Simulation summary

Boltzmann equation in the hybrid HSE06 gives AgAsInP3Si2 [P1, #1] (temperature: 300, grain: 50) a mean phonon thermal conductivity at 300 K from Boltzmann transport with the HSE06 hybrid functional of 9.97 W m⁻¹ K⁻¹, a lowest principal lattice thermal conductivity (LTC) at 300 K from an HSE06 phonon BTE calculation of 9.15 W m⁻¹ K⁻¹, a HSE06 Boltzmann-transport lattice thermal conductivity anisotropy (highest/lowest direction) at 300 K of 1.16, an average fractional linewidth Γ/ω at T = 300 K from the HSE06 phonon BTE of 0.91 %, a κC/(κP + κC) at 300 K (phonon BTE, HSE06) of 0.58 % and an average lattice thermal conductivity at 300 K for a grain size of 50 nm (HSE06) of 2.5 W m⁻¹ K⁻¹.